Relaxed structures from a DFT study of Ga on As's site near the interface of Al2O3 on As-terminated GaAs(001)

They can include metastable forms and reference structures, such as a clean host or a free molecule. Learned potentials proposed many of the starting structures, and made any amorphous part.

A periodic cell (Al56As55Ga49H4O78, charge -2), relaxed in r2SCAN:
242
Lattice="11.3358 0 0 0 11.3358 0 -0.0883 -0.3394 31.3893" pbc="T T T"
As 9.628 3.467 0.031
As 3.645 3.497 0.24
As 1.111 6.516 0.248
As 7.561 7.323 0.281
As 0.885 0.405 0.369
H 0.04 5.466 0.486
As 10.34 10.018 0.538
As 4.856 10.159 0.726
As 6.571 0.587 0.903
Ga 8.581 5.282 1.406
Ga 11.168 2.524 1.622
Ga 2.704 5.251 1.672
Ga 5.381 2.667 1.769
Ga 0.048 8.065 1.813
Ga 5.903 8.183 1.859
Ga 2.76 11.022 1.898
Ga 8.581 10.931 2.07
As 7.074 3.974 2.997
As 4.24 6.734 2.994
As 1.321 3.845 3.147
As 9.849 6.675 3.118
As 1.446 9.48 3.249
As 4.13 1.16 3.298
As 9.939 1.16 3.264
As 7.148 9.531 3.441
Ga 5.631 5.335 4.489
Ga 8.418 2.555 4.577
Ga 11.278 5.289 4.577
Ga 2.893 8.057 4.608
Ga 0 10.984 4.635
Ga 2.709 2.543 4.713
Ga 8.548 8.04 4.728
Ga 5.617 11.023 4.701
As 7.062 1.134 6.028
As 9.85 3.92 6.031
As 4.243 3.963 5.987
As 1.401 6.687 6
As 7.026 6.67 6.043
As 4.197 9.54 6.036
As 1.368 1.034 6.081
As 9.943 9.545 6.055
Ga 8.467 10.98 7.438
Ga 5.556 2.467 7.477
Ga 11.276 2.476 7.458
Ga 2.804 5.301 7.466
Ga 8.448 5.296 7.501
Ga 0.018 8.121 7.464
Ga 5.648 8.155 7.454
Ga 2.867 11.025 7.544
Ga 4.244 1.085 8.884
As 9.872 1.055 8.89
As 1.36 3.893 8.886
As 7.029 3.885 8.87
As 4.218 6.743 8.882
As 9.895 6.732 8.855
As 1.395 9.535 8.865
As 7.079 9.548 8.883
Ga 2.844 2.431 10.238
Ga 5.633 11.056 10.226
Ga 8.429 2.47 10.306
Ga 5.636 5.314 10.297
Ga 11.28 5.308 10.274
Ga 8.488 8.132 10.282
Ga 2.807 8.161 10.319
Ga -0.026 10.939 10.288
As 1.371 1.046 11.689
As 4.195 3.934 11.714
As 9.83 3.925 11.713
As 1.379 6.695 11.716
As 7.072 6.721 11.734
As 9.862 9.549 11.738
As 4.263 9.591 11.692
As 7.087 1.029 11.768
Ga 11.229 2.424 13.023
Ga 5.677 2.55 13.08
Ga 11.258 8.075 13.108
Ga 5.659 8.191 13.085
Ga 2.826 10.987 13.107
Ga 2.803 5.308 13.167
Ga 8.437 5.308 13.234
Ga 8.497 10.982 13.22
As 1.345 3.758 14.443
As 4.25 1.171 14.484
As 4.274 6.797 14.539
As 1.377 9.485 14.471
As 9.943 1.084 14.582
As 7.028 9.526 14.616
As 7.019 3.866 14.695
As 9.9 6.708 14.672
Ga 11.221 5.018 15.919
Ga 2.813 8.166 15.938
Ga 0.112 10.969 15.912
Ga 5.646 11.11 15.903
Ga 2.79 2.48 15.985
Ga 5.469 5.279 16.034
Ga 8.52 2.424 16.1
Ga 8.525 8.209 16.108
As 1.911 6.035 17.054
As 9.579 10.12 17.15
As 3.688 10.188 17.173
As 1.845 0.602 17.424
As 10.105 3.587 17.532
As 3.692 4.309 17.462
As 7.035 6.683 17.513
As 7.031 0.989 17.57
H 5.928 2.064 17.777
H 1.407 6.215 18.483
Al 8.69 5.223 18.595
Al 10.049 9.836 19.407
Al 4.245 10.266 19.503
O 9.736 6.124 19.698
Al 6.408 7.399 19.724
O 10.915 8.33 19.979
O 5.083 8.744 20.037
O 5.3 0.295 20.103
O 8.427 10.142 20.132
Al 7.277 0.142 20.233
O 8.175 4.361 20.176
O 2.25 7.513 20.242
O 2.585 10.319 20.199
O 2.727 2.005 20.273
Al 1.48 0.583 20.379
O 5.478 3.254 20.427
Al 1.204 9.085 20.401
O 0.065 10.658 20.418
O 5.135 6.265 20.46
O 8.261 1.616 20.561
Al 4.441 1.801 20.571
O 0.259 1.973 20.604
O 0.354 4.639 20.63
Al 3.955 7.563 20.712
Al 7.243 3.076 20.815
O 2.841 4.696 20.811
Al 1.546 5.926 20.759
O 7.753 7.756 20.801
Al 1.533 3.278 20.94
Al 9.886 4.767 20.923
Al 9.599 7.429 20.928
Al 4.592 4.705 21.128
Al 9.986 1.671 21.279
Al 7.882 9.263 21.848
O 9.7 3.277 22.072
O 7.205 10.939 22.105
O 9.744 6.063 22.18
O 9.613 8.915 22.16
O 1.073 9.067 22.178
O 1.764 0.63 22.277
O 4.397 1.705 22.346
O 3.775 7.723 22.448
Al 10.943 10.14 22.38
O 10.145 0.418 22.498
O 1.329 6.376 22.494
O 7.01 2.912 22.596
O 4.851 4.541 22.847
O 1.48 3.451 22.89
Al 3.394 0.397 23.011
Al 2.077 7.915 23.016
O 4.139 10.251 22.97
O 6.688 8.542 23.165
Al 4.947 8.82 23.267
Al 5.448 2.607 23.445
Al 8.572 3.07 23.417
Al 1.341 1.805 23.571
Al 7.515 0.236 23.736
Al 1.31 5.071 23.693
Al 9.541 5.943 23.903
O 8.637 1.558 24.234
O 11.211 10.346 24.188
O 6.018 0.947 24.366
O 8.494 4.519 24.366
Al 10.049 0.42 24.535
O 2.742 1.136 24.494
O 8.753 7.401 24.453
O -0.035 1.81 24.615
Al 4.604 5.067 24.58
O 2.761 5.616 24.579
O 8.658 10.426 24.553
O 11.105 5.384 24.651
O 2.061 8.483 24.673
Al 6.746 7.676 24.812
O 4.944 3.328 24.942
O 4.932 8.246 24.937
O 6.291 5.943 25.012
Al 9.12 8.9 25.331
Al 0.783 9.526 25.396
Al 7.503 4.904 25.837
Al 3.49 9.014 25.805
Al 5.621 0.376 26.003
O 4.262 10.603 25.954
Al 2.864 0.559 26.186
O 7.571 8.538 26.252
O 10.73 8.754 26.283
Al -0.021 1.992 26.402
Al 2.737 6.04 26.374
O 1.921 10.356 26.384
O 10.302 0.515 26.499
O 4.159 5.054 26.474
Al 10.828 5.135 26.497
O 8.992 5.64 26.599
Al 4.73 3.396 26.722
O 4.466 1.527 26.832
O 1.713 1.888 26.807
O 7 0.073 26.933
O 10.606 3.477 26.95
O 6.558 3.839 26.951
O 1.148 5.617 26.96
O 3.173 7.69 26.959
Al 7.705 8.413 27.979
Al 11.114 8.687 28.108
Al 10.329 0.311 28.274
O 3.756 3.168 28.405
Al 8.833 5.679 28.383
O 7.407 6.745 28.459
Al 1.734 2.372 28.557
O 10.555 5.532 28.637
O 9.401 8.601 28.606
O 0.202 10.343 28.648
Al 6.946 0.141 28.654
O 11.207 1.776 28.696
Al 6.816 3.584 28.73
O 1.048 7.629 28.672
Al 4.447 1.411 28.754
Al 2.971 7.716 28.754
O 8.483 4.042 28.862
Al 1.052 5.75 28.92
O 5.142 -0.228 28.983
O 2.663 0.891 29.039
O 6.239 1.944 28.981
O 8.806 0.004 29.113
Al 10.54 3.54 29.076
O 1.062 3.902 29.132
O 2.92 5.904 29.065
O 7.099 9.54 29.211
O 4.845 7.798 29.275
O 5.664 4.87 29.381
O 2.95 9.438 29.355
Al 3.909 4.493 29.636
Al 1.755 10.75 29.559
Al 6.109 6.58 29.734
Al 4.764 9.557 29.735
Al 8.789 9.713 29.974
H 6.859 0.422 30.831

A periodic cell (Al56As55Ga49H4O78, charge -1, net moment 1 μB), relaxed in r2SCAN:
242
Lattice="11.3358 0 0 0 11.3358 0 -0.0883 -0.3394 31.3893" pbc="T T T"
As 9.626 3.47 0.033
As 3.641 3.506 0.249
As 1.11 6.519 0.252
As 7.554 7.322 0.289
As 0.878 0.404 0.371
H 0.04 5.468 0.492
As 10.331 10.021 0.544
As 4.852 10.163 0.728
As 6.565 0.592 0.907
Ga 8.579 5.285 1.399
Ga 11.165 2.524 1.616
Ga 2.701 5.258 1.673
Ga 5.38 2.675 1.765
Ga 0.041 8.066 1.808
Ga 5.9 8.188 1.858
Ga 2.755 11.023 1.895
Ga 8.573 10.938 2.068
As 7.076 3.981 2.996
As 4.236 6.741 2.999
As 1.318 3.848 3.146
As 9.844 6.678 3.12
As 1.438 9.481 3.247
As 4.126 1.164 3.293
As 9.934 1.164 3.266
As 7.143 9.537 3.442
Ga 5.639 5.349 4.477
Ga 8.419 2.567 4.57
Ga 11.276 5.29 4.566
Ga 2.881 8.057 4.599
Ga -0.011 10.98 4.624
Ga 2.709 2.546 4.701
Ga 8.546 8.046 4.721
Ga 5.61 11.032 4.687
As 7.058 1.143 6.019
As 9.856 3.925 6.033
As 4.245 3.974 5.969
As 1.396 6.684 5.999
As 7.026 6.683 6.045
As 4.192 9.542 6.023
As 1.363 1.033 6.066
As 9.933 9.55 6.057
Ga 11.278 2.467 7.446
Ga 5.637 8.166 7.445
Ga 8.463 11 7.428
Ga 5.569 2.505 7.454
Ga 2.82 5.309 7.451
Ga 8.453 5.305 7.49
Ga 0.011 8.12 7.451
Ga 2.838 11 7.513
Ga 4.241 1.08 8.812
As 9.873 1.059 8.886
As 1.407 3.858 8.868
As 7.038 3.897 8.864
As 4.221 6.749 8.877
As 9.895 6.735 8.853
As 1.387 9.528 8.858
As 7.035 9.601 8.875
Ga 2.854 2.439 10.345
Ga 8.437 2.48 10.293
Ga 5.649 5.329 10.281
Ga 11.3 5.295 10.28
Ga 2.801 8.157 10.307
Ga 8.473 8.155 10.286
Ga 11.304 10.935 10.272
Ga 5.606 11.075 10.338
As 1.373 1.016 11.697
As 4.232 3.949 11.726
As 9.836 3.926 11.706
As 1.385 6.695 11.712
As 7.075 6.728 11.728
As 4.237 9.579 11.713
As 9.865 9.555 11.734
As 7.1 1.058 11.781
Ga 11.235 2.434 13.024
Ga 5.693 2.562 13.113
Ga 11.256 8.072 13.108
Ga 5.673 8.191 13.095
Ga 2.822 10.978 13.145
Ga 2.799 5.313 13.176
Ga 8.446 5.317 13.235
Ga 8.503 10.974 13.229
As 1.352 3.758 14.441
As 4.254 1.176 14.486
As 4.281 6.8 14.534
As 1.37 9.475 14.479
As 9.951 1.083 14.574
As 7.032 9.531 14.621
As 7.034 3.882 14.702
As 9.902 6.713 14.67
Ga 11.223 5.022 15.916
Ga 2.82 8.167 15.943
Ga 0.111 10.965 15.919
Ga 5.652 11.121 15.91
Ga 2.794 2.481 15.991
Ga 5.479 5.291 16.043
Ga 8.528 2.425 16.101
Ga 8.531 8.212 16.12
As 1.914 6.041 17.042
As 9.575 10.129 17.153
As 3.696 10.191 17.171
As 1.85 0.602 17.416
As 10.117 3.586 17.524
As 3.695 4.317 17.458
As 7.043 6.684 17.515
As 7.034 1.004 17.563
H 5.934 2.085 17.753
H 1.414 6.24 18.464
Al 8.696 5.216 18.597
Al 10.043 9.838 19.416
Al 4.245 10.263 19.51
O 9.739 6.119 19.698
Al 6.404 7.396 19.73
O 10.91 8.329 19.972
O 5.078 8.738 20.034
O 5.305 0.292 20.102
O 8.417 10.136 20.13
O 8.181 4.351 20.168
O 2.244 7.504 20.24
O 2.581 10.315 20.193
Al 7.273 0.134 20.264
O 2.727 1.996 20.27
Al 1.479 0.577 20.397
O 5.478 3.251 20.425
Al 1.199 9.08 20.401
O 0.065 10.656 20.416
O 5.133 6.261 20.457
O 8.259 1.61 20.563
Al 4.441 1.799 20.575
O 0.259 1.968 20.606
O 0.355 4.634 20.628
Al 3.949 7.557 20.713
Al 7.243 3.073 20.817
O 2.842 4.69 20.811
Al 1.547 5.919 20.772
O 7.752 7.749 20.801
Al 1.534 3.273 20.942
Al 9.888 4.762 20.927
Al 9.599 7.425 20.928
Al 4.593 4.702 21.133
Al 9.985 1.666 21.284
Al 7.879 9.251 21.858
O 9.698 3.274 22.072
O 7.206 10.931 22.114
O 9.744 6.059 22.18
O 9.612 8.91 22.158
O 1.07 9.061 22.177
O 1.767 0.624 22.282
O 4.396 1.704 22.348
O 3.771 7.719 22.448
Al 10.941 10.133 22.388
O 10.145 0.412 22.499
O 1.327 6.372 22.501
O 7.01 2.909 22.596
O 4.851 4.539 22.85
O 1.481 3.447 22.89
Al 3.399 0.393 23.017
Al 2.075 7.912 23.021
O 4.146 10.249 22.954
O 6.686 8.534 23.166
Al 4.944 8.815 23.269
Al 5.449 2.605 23.448
Al 8.571 3.067 23.42
Al 1.342 1.802 23.574
Al 7.515 0.231 23.745
Al 1.31 5.065 23.699
Al 9.54 5.94 23.904
O 8.637 1.554 24.236
O 11.212 10.342 24.193
O 6.016 0.944 24.367
O 8.493 4.516 24.368
Al 10.049 0.416 24.541
O 2.742 1.132 24.497
O 8.752 7.398 24.455
O -0.035 1.808 24.616
Al 4.604 5.065 24.583
O 2.761 5.614 24.582
O 8.658 10.42 24.557
O 11.104 5.378 24.652
O 2.062 8.484 24.676
Al 6.744 7.671 24.816
O 4.944 3.325 24.945
O 4.93 8.243 24.939
O 6.289 5.939 25.016
Al 9.119 8.894 25.337
Al 0.783 9.524 25.402
Al 7.502 4.9 25.838
Al 3.49 9.009 25.809
Al 5.618 0.372 26.003
O 4.258 10.6 25.952
Al 2.861 0.554 26.189
O 7.569 8.531 26.257
O 10.729 8.751 26.288
Al -0.02 1.99 26.401
Al 2.736 6.038 26.376
O 1.918 10.353 26.394
O 10.302 0.515 26.502
O 4.157 5.05 26.48
Al 10.826 5.131 26.494
O 8.991 5.635 26.602
Al 4.729 3.393 26.723
O 4.464 1.523 26.835
O 1.712 1.884 26.812
O 6.999 0.069 26.931
O 10.609 3.474 26.957
O 6.556 3.835 26.954
O 1.146 5.615 26.962
O 3.172 7.686 26.964
Al 7.705 8.408 27.983
Al 11.114 8.684 28.11
Al 10.329 0.312 28.276
O 3.753 3.162 28.412
Al 8.834 5.672 28.384
O 7.41 6.74 28.47
Al 1.736 2.371 28.56
O 10.553 5.527 28.645
O 9.4 8.6 28.612
Al 6.945 0.139 28.65
O 11.205 1.775 28.705
Al 6.816 3.579 28.731
O 1.046 7.626 28.677
O 0.198 10.341 28.654
Al 4.446 1.405 28.752
Al 2.967 7.713 28.759
O 8.484 4.035 28.865
Al 1.05 5.746 28.914
O 5.142 -0.233 28.984
O 2.663 0.89 29.049
O 6.238 1.939 28.985
O 8.804 0.006 29.114
Al 10.541 3.538 29.07
O 1.062 3.9 29.137
O 2.917 5.902 29.071
O 7.099 9.537 29.217
O 4.844 7.795 29.282
O 5.664 4.865 29.386
O 2.948 9.435 29.362
Al 3.908 4.492 29.634
Al 1.753 10.747 29.556
Al 6.108 6.575 29.736
Al 4.763 9.553 29.734
Al 8.79 9.716 29.969
H 6.852 0.426 30.837

A periodic cell (Al56As55Ga49H4O78), relaxed in r2SCAN:
242
Lattice="11.3358 0 0 0 11.3358 0 -0.0883 -0.3394 31.3893" pbc="T T T"
As 9.625 3.474 0.034
As 3.638 3.51 0.254
As 1.108 6.522 0.255
As 7.551 7.323 0.295
As 0.875 0.403 0.371
H 0.04 5.469 0.497
As 10.326 10.023 0.545
As 4.85 10.166 0.726
As 6.561 0.596 0.908
Ga 8.58 5.289 1.388
Ga 11.166 2.521 1.605
Ga 2.7 5.262 1.668
Ga 5.38 2.681 1.757
Ga 0.035 8.069 1.8
Ga 5.897 8.194 1.854
Ga 2.752 11.023 1.888
Ga 8.569 10.942 2.063
As 7.079 3.989 2.991
As 4.234 6.745 2.996
As 1.316 3.85 3.142
As 9.841 6.681 3.119
As 1.432 9.48 3.242
As 4.124 1.169 3.285
As 9.931 1.167 3.263
As 7.141 9.542 3.441
Ga 5.646 5.361 4.462
Ga 8.422 2.579 4.558
Ga 11.275 5.291 4.556
Ga 2.87 8.052 4.585
Ga 11.317 10.976 4.61
Ga 2.709 2.548 4.687
Ga 8.545 8.052 4.712
Ga 5.604 11.04 4.671
As 4.247 3.985 5.949
As 1.359 1.032 6.05
As 7.056 1.151 6.004
As 9.862 3.928 6.033
As 1.393 6.679 5.997
As 7.028 6.693 6.043
As 4.189 9.539 6.002
As 9.925 9.553 6.057
Ga 5.584 2.537 7.43
Ga 11.282 2.458 7.436
Ga 2.835 5.314 7.439
Ga 0.007 8.118 7.439
Ga 5.625 8.174 7.434
Ga 8.459 11.019 7.416
Ga 8.456 5.311 7.479
Ga 2.814 10.972 7.484
Ga 4.239 1.073 8.731
As 9.895 6.739 8.847
As 9.874 1.064 8.879
As 1.456 3.82 8.851
As 7.044 3.907 8.857
As 4.222 6.756 8.871
As 1.379 9.522 8.853
As 6.992 9.652 8.86
Ga 8.442 2.488 10.279
Ga -0.021 5.287 10.287
Ga 5.657 5.343 10.266
Ga 2.796 8.154 10.296
Ga 8.46 8.175 10.292
Ga 11.298 10.935 10.257
Ga 2.861 2.449 10.437
Ga 5.585 11.088 10.423
As 1.374 0.994 11.7
As 9.84 3.927 11.697
As 4.259 3.965 11.734
As 1.391 6.696 11.707
As 7.075 6.735 11.72
As 4.213 9.572 11.725
As 9.866 9.562 11.727
As 7.107 1.083 11.786
Ga 11.237 2.445 13.027
Ga 5.704 2.574 13.139
Ga 11.254 8.071 13.107
Ga 5.685 8.194 13.103
Ga 2.795 5.322 13.188
Ga 8.451 5.327 13.235
Ga 2.816 10.974 13.175
Ga 8.507 10.968 13.236
As 1.356 3.76 14.438
As 4.254 1.182 14.485
As 4.287 6.806 14.53
As 1.364 9.468 14.484
As 9.955 1.084 14.567
As 7.032 9.538 14.623
As 7.046 3.899 14.705
As 9.902 6.72 14.666
Ga 11.224 5.027 15.914
Ga 2.824 8.172 15.948
Ga 0.111 10.963 15.925
Ga 5.656 11.133 15.913
Ga 2.796 2.485 15.996
Ga 5.488 5.304 16.05
Ga 8.533 2.43 16.101
Ga 8.534 8.217 16.131
As 1.915 6.05 17.027
As 9.574 10.136 17.156
As 3.702 10.198 17.169
As 1.853 0.606 17.408
As 10.128 3.587 17.515
As 3.695 4.328 17.453
As 7.049 6.687 17.516
As 7.036 1.019 17.553
H 5.939 2.105 17.727
H 1.419 6.268 18.443
Al 8.702 5.211 18.599
Al 10.038 9.841 19.425
Al 4.245 10.262 19.517
O 9.743 6.114 19.696
Al 6.401 7.395 19.735
O 10.905 8.33 19.965
O 5.073 8.733 20.029
O 5.312 0.291 20.101
O 8.408 10.134 20.127
O 8.187 4.342 20.159
O 2.24 7.495 20.236
O 2.577 10.312 20.186
Al 7.269 0.129 20.297
O 2.727 1.989 20.268
Al 1.479 0.572 20.416
O 5.479 3.249 20.424
Al 1.195 9.074 20.4
O 0.064 10.655 20.416
O 5.132 6.257 20.454
O 8.256 1.605 20.564
Al 4.442 1.797 20.58
O 0.259 1.964 20.609
O 0.357 4.631 20.625
Al 3.945 7.552 20.713
Al 7.245 3.071 20.819
O 2.845 4.685 20.81
Al 1.549 5.913 20.785
O 7.753 7.745 20.8
Al 1.535 3.268 20.945
Al 9.891 4.759 20.931
Al 9.6 7.422 20.927
Al 4.595 4.699 21.137
Al 9.986 1.663 21.289
Al 7.877 9.24 21.868
O 9.697 3.271 22.072
O 7.207 10.924 22.124
O 9.744 6.057 22.179
O 9.613 8.907 22.154
O 1.069 9.056 22.176
O 1.771 0.62 22.287
O 4.397 1.703 22.35
O 3.768 7.716 22.447
Al 10.94 10.129 22.395
O 10.145 0.407 22.501
O 1.326 6.369 22.507
O 7.011 2.908 22.596
O 1.483 3.444 22.89
O 4.853 4.536 22.853
O 4.151 10.246 22.941
Al 3.405 0.39 23.024
Al 2.074 7.91 23.025
O 6.684 8.526 23.167
Al 4.942 8.811 23.27
Al 5.449 2.606 23.45
Al 8.571 3.064 23.423
Al 1.346 1.8 23.578
Al 1.312 5.06 23.703
Al 7.515 0.228 23.756
Al 9.539 5.938 23.904
O 8.638 1.551 24.239
O 11.214 10.34 24.196
O 6.014 0.942 24.367
O 8.493 4.514 24.369
Al 10.05 0.414 24.543
O 2.744 1.13 24.5
O 8.753 7.396 24.456
O -0.035 1.808 24.616
Al 4.604 5.063 24.587
O 2.763 5.612 24.585
O 8.661 10.416 24.561
O 11.103 5.373 24.651
O 2.063 8.486 24.679
Al 6.742 7.667 24.819
O 4.945 3.324 24.948
O 4.929 8.241 24.939
O 6.288 5.936 25.019
Al 9.119 8.89 25.342
Al 0.784 9.524 25.407
Al 7.502 4.896 25.839
Al 3.491 9.005 25.812
Al 5.616 0.37 26.003
O 4.256 10.598 25.95
Al 2.86 0.551 26.191
O 7.569 8.526 26.26
O 10.73 8.749 26.291
Al -0.018 1.99 26.399
Al 2.736 6.036 26.377
O 1.916 10.352 26.404
O 10.304 0.515 26.503
O 4.156 5.047 26.485
Al 10.826 5.129 26.489
O 8.992 5.631 26.604
Al 4.73 3.39 26.725
O 4.463 1.52 26.838
O 1.712 1.882 26.815
O 6.998 0.064 26.929
O 10.611 3.473 26.963
O 6.557 3.833 26.958
O 1.144 5.614 26.962
O 3.172 7.684 26.968
Al 7.705 8.405 27.986
Al 11.114 8.682 28.111
Al 10.329 0.313 28.276
O 3.756 3.159 28.417
Al 8.835 5.667 28.384
O 7.413 6.737 28.478
Al 6.945 0.14 28.646
Al 1.733 2.368 28.562
O 9.401 8.599 28.615
Al 4.446 1.403 28.749
O 11.206 1.773 28.713
Al 6.818 3.576 28.732
O 10.553 5.524 28.653
O 1.045 7.624 28.681
O 0.194 10.34 28.661
Al 2.965 7.71 28.761
O 8.486 4.031 28.869
Al 1.05 5.743 28.907
O 5.143 -0.235 28.985
O 6.239 1.935 28.988
O 8.803 0.009 29.115
O 2.663 0.891 29.056
Al 10.542 3.539 29.061
O 1.064 3.899 29.141
O 2.915 5.901 29.076
O 7.1 9.536 29.221
O 4.844 7.792 29.287
O 5.665 4.861 29.393
O 2.948 9.433 29.366
Al 1.753 10.746 29.549
Al 3.908 4.492 29.632
Al 6.107 6.572 29.736
Al 4.764 9.551 29.73
Al 8.793 9.72 29.962
H 6.847 0.433 30.84

A periodic cell (Al56As55Ga49H4O78, charge +1, net moment 1 μB), relaxed in r2SCAN:
242
Lattice="11.3358 0 0 0 11.3358 0 -0.0883 -0.3394 31.3893" pbc="T T T"
As 9.65 3.507 0.059
As 3.629 3.525 0.266
As 1.112 6.532 0.266
As 7.533 7.318 0.319
As 0.862 0.406 0.378
H 0.041 5.477 0.503
As 10.31 10.029 0.559
As 4.842 10.166 0.734
As 6.55 0.597 0.92
Ga 8.568 5.296 1.404
Ga 11.165 2.519 1.625
Ga 2.693 5.27 1.681
Ga 5.368 2.683 1.757
Ga 0.027 8.073 1.802
Ga 5.883 8.193 1.871
Ga 2.744 11.028 1.887
Ga 8.557 10.947 2.077
As 7.065 3.983 3.004
As 4.223 6.748 3.029
As 9.835 6.688 3.128
As 1.317 3.849 3.16
As 1.426 9.488 3.247
As 4.114 1.172 3.29
As 9.916 1.171 3.291
As 7.125 9.55 3.457
Ga 5.644 5.353 4.477
Ga 8.399 2.586 4.575
Ga 11.266 5.292 4.552
Ga 2.855 8.066 4.598
Ga 11.32 10.977 4.617
Ga 2.709 2.544 4.7
Ga 8.536 8.058 4.711
Ga 5.583 11.049 4.678
As 7.027 1.146 6.039
As 9.85 3.932 6.031
As 4.238 3.972 5.985
As 1.383 6.685 5.994
As 7.022 6.696 6.042
As 4.179 9.557 6.029
As 1.362 1.037 6.074
As 9.923 9.557 6.053
Ga 11.259 2.463 7.43
Ga 2.827 5.338 7.436
Ga -0.008 8.114 7.428
Ga 5.621 8.168 7.43
Ga 8.468 11.018 7.414
Ga 5.622 2.589 7.489
Ga 8.46 5.328 7.468
Ga 2.765 10.94 7.526
Ga 4.245 1.048 8.745
As 1.404 3.872 8.824
As 9.891 6.744 8.842
As 7.031 9.612 8.84
As 9.867 1.069 8.879
As 7.071 3.941 8.884
As 4.217 6.764 8.871
As 1.348 9.5 8.871
Ga 8.457 2.496 10.287
Ga 11.295 5.314 10.293
Ga 5.656 5.369 10.27
Ga 2.795 8.151 10.302
Ga 8.477 8.164 10.297
Ga 11.28 10.939 10.256
Ga 2.758 2.562 10.409
Ga 5.679 11.013 10.391
As 1.39 0.998 11.665
As 9.843 3.939 11.7
As 4.262 3.963 11.706
As 1.388 6.701 11.707
As 7.08 6.746 11.721
As 4.217 9.591 11.7
As 9.866 9.563 11.727
As 7.107 1.089 11.768
Ga 11.25 2.458 13.015
Ga 5.697 2.571 13.125
Ga 11.258 8.081 13.111
Ga 5.694 8.21 13.094
Ga 2.793 5.325 13.181
Ga 8.451 5.336 13.238
Ga 2.833 10.996 13.161
Ga 8.507 10.967 13.231
As 1.364 3.763 14.428
As 9.965 1.085 14.545
As 4.255 1.194 14.478
As 4.294 6.816 14.507
As 1.377 9.484 14.462
As 7.033 9.549 14.62
As 7.042 3.904 14.684
As 9.903 6.73 14.661
Ga 11.227 5.038 15.902
Ga 2.833 8.185 15.93
Ga 0.121 10.966 15.914
Ga 5.66 11.149 15.906
Ga 2.798 2.494 15.994
Ga 5.496 5.317 16.038
Ga 8.536 2.438 16.079
Ga 8.538 8.225 16.136
As 1.916 6.07 17.001
As 9.584 10.144 17.148
As 3.712 10.206 17.157
As 1.858 0.613 17.394
As 3.696 4.349 17.436
As 7.039 1.041 17.531
As 10.136 3.586 17.491
As 7.056 6.688 17.508
H 5.946 2.133 17.687
H 1.427 6.308 18.413
Al 8.709 5.204 18.592
Al 10.037 9.842 19.425
Al 4.249 10.257 19.514
O 9.747 6.107 19.688
Al 6.399 7.391 19.733
O 10.902 8.328 19.953
O 5.071 8.726 20.018
O 5.322 0.286 20.096
O 8.195 4.328 20.144
O 8.403 10.129 20.118
O 2.238 7.485 20.229
O 2.577 10.307 20.173
Al 7.268 0.118 20.324
O 2.731 1.979 20.262
Al 1.482 0.565 20.425
O 5.481 3.244 20.419
O 5.133 6.251 20.45
Al 1.193 9.067 20.394
O 0.066 10.651 20.411
O 8.255 1.596 20.563
Al 4.447 1.791 20.58
O 0.262 1.957 20.607
O 0.361 4.625 20.617
Al 3.944 7.545 20.709
Al 7.248 3.066 20.815
O 2.849 4.678 20.805
Al 1.553 5.905 20.79
O 7.754 7.738 20.793
Al 1.539 3.262 20.941
Al 9.895 4.753 20.927
Al 9.603 7.416 20.918
Al 4.598 4.693 21.137
Al 9.988 1.656 21.289
Al 7.877 9.224 21.875
O 9.697 3.266 22.068
O 9.615 8.899 22.148
O 7.212 10.91 22.131
O 9.745 6.052 22.171
O 1.07 9.049 22.17
O 1.779 0.612 22.287
O 4.401 1.698 22.349
O 3.768 7.71 22.444
Al 10.942 10.12 22.395
O 10.147 0.398 22.499
O 1.328 6.363 22.507
O 7.013 2.905 22.592
O 1.488 3.438 22.884
O 4.854 4.528 22.853
O 4.16 10.24 22.929
Al 3.413 0.384 23.028
Al 2.075 7.906 23.025
O 6.685 8.512 23.166
Al 4.943 8.803 23.269
Al 5.452 2.606 23.448
Al 8.572 3.058 23.421
Al 1.351 1.795 23.573
Al 1.316 5.053 23.701
Al 7.516 0.22 23.764
Al 9.54 5.933 23.897
O 8.641 1.545 24.236
O 11.218 10.335 24.195
O 6.014 0.936 24.366
O 8.497 4.508 24.368
Al 10.052 0.407 24.539
O 2.746 1.125 24.501
O 8.756 7.389 24.457
O -0.032 1.805 24.608
Al 4.607 5.057 24.589
O 11.104 5.365 24.645
O 2.764 5.605 24.585
O 8.664 10.408 24.564
O 2.067 8.484 24.678
Al 6.743 7.66 24.822
O 4.931 8.235 24.939
O 4.954 3.319 24.951
O 6.289 5.929 25.022
Al 9.12 8.882 25.346
Al 0.786 9.519 25.409
Al 7.504 4.889 25.837
Al 3.493 8.997 25.813
O 4.252 10.592 25.945
Al 5.613 0.364 26
Al 2.858 0.544 26.191
O 7.572 8.514 26.267
O 10.732 8.745 26.294
Al -0.015 1.988 26.387
Al 2.737 6.031 26.376
O 1.913 10.347 26.412
O 10.307 0.517 26.504
O 4.154 5.04 26.488
Al 10.827 5.122 26.476
O 8.995 5.622 26.608
Al 4.734 3.385 26.727
O 4.461 1.513 26.839
O 1.708 1.872 26.822
O 6.994 0.054 26.927
O 10.619 3.469 26.966
O 6.562 3.831 26.963
O 1.14 5.612 26.961
O 3.173 7.678 26.971
Al 7.708 8.399 27.993
Al 11.117 8.681 28.111
Al 10.33 0.316 28.275
O 3.767 3.153 28.424
Al 8.838 5.657 28.386
O 7.424 6.733 28.497
Al 6.944 0.137 28.643
Al 1.722 2.359 28.569
O 9.405 8.601 28.621
Al 4.447 1.398 28.747
O 11.2 1.773 28.734
Al 6.822 3.568 28.735
O 10.553 5.516 28.669
O 1.044 7.619 28.685
O 0.192 10.34 28.669
Al 2.964 7.706 28.764
O 8.496 4.016 28.876
Al 1.05 5.738 28.897
O 5.142 -0.239 28.991
O 6.244 1.927 28.992
Al 10.541 3.54 29.047
O 8.802 0.016 29.116
O 2.662 0.891 29.07
O 1.065 3.897 29.145
O 2.914 5.896 29.08
O 7.105 9.533 29.229
O 4.846 7.788 29.295
O 5.672 4.855 29.403
O 2.946 9.429 29.376
Al 1.752 10.743 29.55
Al 3.911 4.489 29.63
Al 6.107 6.567 29.744
Al 4.763 9.547 29.733
Al 8.799 9.729 29.955
H 6.838 0.428 30.854
